First-principles data

O3-type NaCrS2 was studied in HSE06, where its calculated least direct gap equals 2.83 eV.
Within HSE06, monoclinic Sr3RuO6 (P21/c, monoclinic) is found to have a calculated least direct gap of 1.31 eV.